Simulation summary

With r²SCAN+rVV10, we obtain for C9H21Cl2N3OPt [P-1, triclinic] a cohesive energy with SOC of 4.19 eV atom⁻¹.